{"formula": "Si0.5Ge0.5(100)-(2×1) surface, each dimer atom capped by one F", "case": "etch step (*Ge)SiF3 + *Ge-F → *Ge + *Ge + SiF4(g) (SiF4 leaving, with a neighbour's F; once the site has reacted with 2 F2), initial bond lengths at one Si site: Si–F 1.56, 1.59, 1.59 Å, Si–Ge 2.36 Å, cell area 1.22 nm²", "xc": "transition-state theory on rev-vdW-DF2//r2SCAN+rVV10", "remark": "r2SCAN+rVV10 missed its lab check on barriers; one random arrangement of the alloy", "log10 k for crossing the barrier at 25 °C (k in s⁻¹)": 4.3, "log10 k for crossing the barrier at 250 °C (k in s⁻¹)": 7.9, "log10 k for crossing the barrier at 600 °C (k in s⁻¹)": 9.9}
{"formula": "TiN", "sg": "Fm-3m", "case": "free-standing 0.59 nm diameter [100] nanowire, 12 atoms per repeat, as Ti6N6", "xc": "PBEsol on rescaled r2SCAN geometries", "remark": "this method missed its lab check on elements' work functions", "work function [eV]": 2.74}
{"formula": "diffusion of the Si vacancy along the coincidence interface of tetragonal MoSi2(110) with Si-terminated 3C-SiC(111)", "case": "4:9 surface unit cells, twist angle 0.1°, in-plane strain in SiC of -2% and -2.3%", "xc": "r2SCAN meta-GGA", "remark": "this method missed its lab check; an idealized interface", "defect formation energy at the boundary minus that of the same defect in bulk MoSi2 [eV]": -1.20}
{"formula": "decomposition of adsorbed cyclo[CH(O)CH2CH2CHCHCH] to adsorbed 1,3-cyclohexadiene and adsorbed O on W(110)", "case": "chd: 1,3-cyclohexadiene", "xc": "RPBE//rev-vdW-DF2", "barrier height from the adsorbed reactant to the transition state [eV]": 0.33}
{"formula": "layered hexagonal Al0.67Sc0.33N alloyed with B (16.7% of the cation sublattice), flat layers imposed", "case": "in-plane cell vectors of the wurtzite phase's (0001) plane scaled by -2% biaxial strain, one special quasi-random Al24Sc16B8N48 cell", "xc": "HSE06 on r2SCAN+rVV10 geometries", "remark": "not checked against measurements", "VBM relative to the wurtzite film's VBM (anion-aligned) [eV]": 0.29, "conduction-band minimum (CBM) position vs. that of the WZ film, with energies lined up at the anions [eV]": -0.04}
{"formula": "bare Ru(10-10) surface", "case": "reaction MoO2Cl2 → MoOCl2* + O*, 0.92 nm² supercell", "xc": "rev-vdW-DF2//r2SCAN+rVV10", "remark": "r2SCAN+rVV10 missed its lab check on barriers; a higher saddle may lie on the way; its electronic state is in doubt; r2SCAN+rVV10's magnetism here may be an artefact", "surface reaction barrier starting from the adsorbed state [eV]": 0.67, "ETS − E(separated reactants) [eV]": -3.76}
{"formula": "unsupported (100) nanosheet comprising 4 cationic layers of orthorhombic Pbcn-Hf0.5Zr0.5O2", "case": "indices in the a, b, c = 4.9, 5.7, 5.2 Å setting, Hf/Zr alternating plane by plane, adsorbate-free", "xc": "r2SCAN on r2SCAN+rVV10 geometries", "remark": "not checked against measurements", "specific surface energy (mean of both faces) [J m-2]": 2.03, "E − E(bulk monoclinic P21/c) [meV per cation]": 1047.9, "energy of the parent bulk crystal relative to the bulk monoclinic (P21/c) phase [meV per cation]": 107.4, "absolute value of the vacuum-level discontinuity across the film [eV]": 0.00}
{"formula": "gas-phase ion-pair formation e⁻ + MoCpCl → MoCp⁺ + Cl⁻ + e⁻", "xc": "r2SCAN-D4//ωB97X-D3(BJ)", "remark": "not checked against measurements", "thermodynamic threshold energy at 0 K [eV]": 7.63}
{"formula": "a-InGaZnO4 cooled at a rate of 270 × 10¹² K/s", "case": "In atom (bonded to 5 O; 3.51 Å from the defect) at an O vacancy (charge +2; the missing O was bonded to 2 In and 2 Zn; nearest metals In at 2.4 Å, Zn at 2.4 Å, In at 2.4 Å, Zn at 2.5 Å and Zn at 3.2 Å)", "xc": "HSE06 on r2SCAN geometries", "remark": "such values missed their lab check, which had only other elements; a learned potential made the glass", "¹¹⁵In quadrupole coupling C_Q (eQV_zz/h) [MHz]": -346}
{"formula": "AlN (wurtzite), B content 4.17% of cation sites", "case": "(0001) film, -3% biaxial strain, Al46B2N48 SQS cell, homogeneous polarization switching via the h-BN-like structure", "xc": "r2SCAN meta-GGA", "Ps along c (ΔP/2) [μC/cm²]": 151.3}
{"formula": "amorphous In-Zn oxide (In:Zn = 1:3)", "case": "In atom (with a share of the trapped electrons; neighbours O at 2.11, 2.21, 2.30 and 2.38 Å; nearest metal Zn at 2.86 Å; 1.42 Å from the defect) at an O vacancy holding one H (charge -1; as H on metal; the missing O was bonded to 1 In and 3 Zn; nearest metals In at 1.4 Å, Zn at 1.8 Å, Zn at 2.1 Å, Zn at 2.7 Å and Zn at 3.3 Å)", "xc": "r2SCAN meta-GGA", "remark": "such values missed their lab check, which had only other elements; a learned potential made the glass; it may ionize in a larger cell; metals trap two of the electrons, and in HSE06 such forms are almost never as stable as charge +1", "¹¹⁵In quadrupole coupling C_Q (eQV_zz/h) [MHz]": 161, "quadrupolar asymmetry parameter ηQ": 0.38}
{"formula": "Li-for-Zn substitution at the (10-10) 180° domain wall of wurtzite-structure ZnO", "case": "inversion boundary IDB* with zigzag structure, defect with q = -1, periodic wall area 101 Å² per defect", "xc": "HSE06 on r2SCAN+rVV10 geometries", "remark": "not checked against measurements; uncorrected for its images' field, which can attract the wall", "E_bind (defect–wall, positive when attractive) [eV]": 0.071, "absolute domain-to-domain energy difference of the defect [eV]": 0.000}
{"formula": "the transition state of the gas-phase ligand exchange MoF5 + BH3 → MoHF4 + BH2F", "case": "doublet path, step 2 of 2", "xc": "ωB97X-D3(BJ)", "Mo-F bond length (bond that breaks during the reaction) [angstrom]": 2.66, "molybdenum-fluorine bond order from Mayer analysis for the bond that the reaction breaks": 0.12, "B-H bond length (bond that breaks during the reaction) [angstrom]": 2.20, "boron-hydrogen bond order from Mayer analysis for the bond that the reaction breaks": 0.04, "Mo–H distance (bond formed in the reaction) [angstrom]": 1.67, "Mo-H Mayer bond order (bond formed by the reaction)": 0.92}
{"formula": "F-terminated Si(111) (one F per surface Si atom)", "case": "etch step (*Si)3SiF + NH3(g) → (*Si)3Si(NH2) + HF(g) (NH3 replacing F), 1.15 nm² surface cell", "xc": "rev-vdW-DF2//r2SCAN+rVV10", "remark": "r2SCAN+rVV10 missed its lab check on barriers", "E_act (adsorbed reactants → TS) [eV]": 0.53, "relative TS energy (separated reactants = 0) [eV]": 0.12, "reverse barrier from an intermediate [eV]": 0.36, "overall activation barrier including desorption (largest uphill energy difference from any state to a later one) [eV]": 0.87}
{"formula": "a-SiO2 with a surface OH coverage of 4.1 per nm²", "case": "reaction [C2H3O2]* + Zr(NMe2)4 → NMe2* + [C2H3O2]Zr(NMe2)3 (Zr(NMe2)4 = tetrakis(dimethylamido)zirconium) at a full inhibitor layer of acetic acid (bound by AcOH + OH* → C2H3O2* + H2O; 3.4 per nm²), 1.45 nm² supercell", "xc": "optB88-vdW//r2SCAN+rVV10", "remark": "not checked against measurements; one patch of a glass that a learned potential made; the slab has a lower form", "reaction energy from the separated reactants to the adsorbed products [eV]": -1.80, "ΔE_rxn (separated reactants → separated products) [eV]": -0.54}
{"formula": "TiSi", "sg": "Pnma", "case": "Ti-Si divacancy", "xc": "DFT (PBEsol)", "remark": "the same calculation in r2SCAN missed its lab check on diffusion in compounds", "migration energy along c, referenced to the lowest-energy metastable state on the migration path [eV]": 1.46}